Computed values

Task: estimate the MACE-MPA-0 (machine-learned potential) result for the (001) face of KBH₄ (space group P4₂/nmc, no. 137) (film thickness 9.8 Å).
Answer: specific surface energy 0.2 J m-2

Task: estimate the DFT (PBEsol) result for the (110) face of MoRuAl (space group I4mm, no. 107) (film thickness 6.2 Å).
Answer: specific surface energy 2.7 J m-2

Q: What does r2SCAN+SOC give for the (100) face of dittmarite-type KH₂MnPO₅ (film thickness 8.5 Å) (remark: not the ground state)?
A: The specific surface energy is 0.6 J m-2.

Task: estimate the HISS result for the (110) surface of SrNi2In2 (space group C2/m) (11.4 Å film) (remark: doubtful: it includes the strain energy of another functional's geometry).
Answer: specific surface energy 1.0 J m-2

Q: What does HISS give for the (100) surface of In4GaAs2Sb3 (space group Imm2) (8.9 Å film) (remark: doubtful: it includes the strain energy of another functional's geometry)?
A: The specific surface energy is 0.5 J m-2.

Q: What does hybrid DFT (HSE06) give for the (100) face of HfWO₄ (space group I4₁md, no. 109) (film thickness 10.2 Å) (remark: doubtful: it includes the strain energy of another functional's geometry)?
A: The specific surface energy is 1.1 J m-2.

Task: estimate the PET-MAD-S 1.6 (machine-learned potential) result for the (10-10) surface of Nb2PtAl3 (space group P63/mmc) (13.5 Å film).
Answer: specific surface energy 2.1 J m-2

Task: estimate the BLYP result for the (010) face of Ti₂Nb₃N₅ (space group C2/m, no. 12) (film thickness 6.5 Å) (remark: doubtful: it includes the strain energy of another functional's geometry).
Answer: specific surface energy 1.0 J m-2

Task: estimate the hybrid DFT (HSE06) result for the (110) surface of HfTiTaPd (space group P4mm) (11.4 Å film) (remark: doubtful: it includes the strain energy of another functional's geometry).
Answer: specific surface energy 2.1 J m-2

Q: What does HSEsol give for the (001) face of Pb₂CdS₃ (space group Immm, no. 71) (film thickness 18.2 Å) (remark: doubtful: it includes the strain energy of another functional's geometry)?
A: The specific surface energy is 0.4 J m-2.

Q: What does GAM give for the (0001) face of Ti₆Al₂O (space group P3̄m1, no. 164) (film thickness 4.6 Å) (remark: doubtful: it includes the strain energy of another functional's geometry)?
A: The specific surface energy is 2.7 J m-2.

Task: estimate the r2SCAN+rVV10 result for the (100) face of RbSr₂TaO₅ (space group Immm, no. 71) (film thickness 8.0 Å).
Answer: specific surface energy 1.0 J m-2

Q: What does DFT (r2SCAN) give for the (101) face of Ti₃GaN (space group P4/mbm, no. 127) (film thickness 13.5 Å)?
A: The specific surface energy is 2.4 J m-2.

Task: estimate the HISS result for the (001) face of CaAs₂ (space group Pnma, no. 62) (film thickness 20.7 Å) (remark: doubtful: it includes the strain energy of another functional's geometry).
Answer: specific surface energy 0.7 J m-2

Q: What does PET-OMat-S (machine-learned potential) give for the (100) surface of Co3Ga (space group I4/mmm) (3.6 Å film)?
A: The specific surface energy is 1.9 J m-2.

Q: What does DFT (r2SCAN) give for the (110) surface of CaScSe2 (space group P4/mmm) (11.2 Å film)?
A: The specific surface energy is 0.4 J m-2.